Calculated properties

1. otherwise clean GaAs(110), reaction SiH3* → SiH2* + H* (decomposition of an adsorbed fragment; the group's H moves to a surface Ga atom that is two bonds from its site, and its Si atom bonds to a surface As atom that is three or more bonds from its site) at two bonded surface atoms (Ga-SiH3 and As-H), 1.35 nm² cell: r²SCAN+rVV10 H-Ga internuclear distance across the new bond in the optimized product structure 1.55 Å, Si-As internuclear distance across the new bond in the optimized product structure 2.47 Å